r2SCAN+rVV10 run on cubic V3Si(100)/cubic TiC(100) junction finished: work of separation = 3.32 J/m², shortest distance across = 2.00 Å, contact potential = -0.243 eV